Calculated properties

one HCl molecule on free-standing graphene with a six-atom hole (one ring), in its physisorption well; rev-vdW-DF2 on r²SCAN+rVV10 geometries (remark: the molecule can also react with the sheet); largest absolute site moment pointing against the main moment, in its PAW sphere 0.51 μ_B; maximum atomic magnetic moment, absolute value integrated over the PAW sphere 0.52 μ_B